{"formula": "H transfer to the surface, AlH₂(N(CH₃)₃)* → AlH(N(CH₃)₃)* + H*, on Ru(0001)", "xc": "rev-vdW-DF2", "remark": "this method puts whole depositions too far uphill", "energy of reaction with all species adsorbed separately [eV]": -0.03}